Computed values

Calculations on Bi4Te4I3Cl [Cm] with vdW-DF3-opt1 yield a directionally averaged hole effective mass (harmonic mean) of 0.733 mₑ.
With r2SCAN+D3(BJ), we obtain for V₄Ba₅O₁₅ [P3̄m1] a directionally averaged hole effective mass (harmonic mean) of 1.331 mₑ.
Calculations on Cu2CaSiS4 [I-42m] with AK13 yield a directionally averaged hole effective mass (harmonic mean) of 1.200 mₑ.
With PBEsol+D3(BJ)+U, we obtain for Cd₂Zn₂SSeTe₂ [Fmm2] a directionally averaged hole effective mass (harmonic mean) of 0.197 mₑ and a Cd₄SSeTe₂–Zn₄SSeTe₂ mixing energy (I4̄2m endmembers as reference) of 10.90 meV per atom.